Calculated properties

YRuB2 (Pnma); DFT-r2SCAN; spread of SC gap Δ(k) over the FS, r2SCAN: 45 %; intrinsic coherence length ξ_0: 4.6 nm; London magnetic penetration depth of the defect-free crystal from r2SCAN: 138 nm; electron–phonon coupling constant times mean square phonon energy in r2SCAN: 1566 meV²; ω_log (r2SCAN): 25.5 meV